First-principles data

DFT-PBEsol predicts that ScInGa2O6 (P3m1) (+1% biaxial strain in the (0001) plane) has a lattice constant a of 3.348 Å, a cell length c of 12.06 Å, a volumetric mass density of 5.604 g cm⁻³, an average distance from each atom to its closest neighbor of 2.021 Å, a shortest bond length from Sc to its first coordination sphere of 1.933 Å and a longest Sc bond length in the first coordination shell of 2.129 Å.
DFT-PBEsol predicts that TiHfO4 (Cmmm) (+0.8% biaxial strain in the (001) plane) has a lattice constant a of 6.675 Å, a unit-cell parameter b of 6.730 Å, a cell length c of 3.077 Å, a volumetric mass density of 6.977 g cm⁻³, an average distance from each atom to its closest neighbor of 1.990 Å and a shortest bond length from O to its first coordination sphere of 1.969 Å. In experiments on unstrained TiHfO4 (Pbcn), the density is 7.21 g/cm³.
DFT-PBE predicts that AlGaInP3 (Cm) (under 2 GPa) has a lattice constant a of 13.13 Å, a unit-cell parameter b of 3.956 Å, a cell length c of 5.609 Å, a volumetric mass density of 3.836 g cm⁻³, an average distance from each atom to its closest neighbor of 2.389 Å and a shortest bond length from Ga to its first coordination sphere of 2.363 Å.
DFT-PBEsol predicts that CuF6Sn (R-3) (+1% uniaxial strain parallel to [0001]) has a lattice constant a of 5.150 Å, a cell length c of 14.00 Å, a volumetric mass density of 4.590 g cm⁻³, an average distance from each atom to its closest neighbor of 1.994 Å, a shortest bond length from Sn to its first coordination sphere of 1.993 Å and a longest Sn bond length in the first coordination shell of 1.993 Å. Experiment gives unstrained CuF6Sn (LiSbF6 type, R-3) a = 5.13, c = 13.82 Å.
DFT-PBE predicts that AsInNb2S4 (P-3m1) has a lattice constant a of 3.309 Å, a cell length c of 17.16 Å, a volumetric mass density of 5.142 g cm⁻³ and an average distance from each atom to its closest neighbor of 2.534 Å.
DFT (LDA) predicts that AuInPd2 (Fm-3m) (under 10 GPa) has a lattice constant a of 6.240 Å, a volumetric mass density of 14.34 g cm⁻³, an average distance from each atom to its closest neighbor of 2.702 Å, a shortest bond length from In to its first coordination sphere of 2.702 Å, a longest In bond length in the first coordination shell of 2.702 Å and a ΔV/V0 of -4.696 %.
PBE+U gives GeMn2O7Sr2 (P-421m) a lattice constant a of 8.278 Å and a cell length c of 5.431 Å.
DFT-PBEsol predicts that Cu3KO2 (R-3m) (under 2.5 GPa) has a lattice constant a of 6.102 Å, a cell length c of 8.730 Å, a volumetric mass density of 4.632 g cm⁻³, an average distance from each atom to its closest neighbor of 1.924 Å and an average K-site bond length (2 nearest neighbors) of 2.499 Å.
DFT-PBE predicts that B2Fe2Y (I4/mmm) has a lattice constant a of 3.607 Å, a cell length c of 9.431 Å, a volumetric mass density of 6.014 g cm⁻³, an average distance from each atom to its closest neighbor of 2.190 Å, a shortest bond length from Fe to its first coordination sphere of 1.999 Å and a longest Fe bond length in the first coordination shell of 1.999 Å. When B2Fe2Y (I4/mmm) is measured, a = 3.546 Å (ThCr2Si2 type, 298 K).
DFT-PBE gives Fe3Sn6Sr (Cmcm) a lattice constant a of 7.742 Å, a unit-cell parameter b of 26.23 Å and a cell length c of 4.359 Å.
DFT-PBEsol gives C2La3Sc3Tl2 (P-4m2) ((001)-plane biaxial strain: +1.5%) a lattice constant a of 4.875 Å, a cell length c of 9.739 Å, a volumetric mass density of 7.062 g cm⁻³, an average distance from each atom to its closest neighbor of 2.569 Å, a shortest bond length from Tl to its first coordination sphere of 3.262 Å and a longest Tl bond length in the first coordination shell of 3.639 Å.
DFT-PBEsol gives SnGe2Si3N8 (Pm) (-2% uniaxial strain along [100]) a lattice constant a of 7.771 Å, a unit-cell parameter b of 3.050 Å, a cell length c of 8.000 Å, a volumetric mass density of 4.587 g cm⁻³, an average distance from each atom to its closest neighbor of 1.774 Å and a shortest bond length from Sn to its first coordination sphere of 1.955 Å.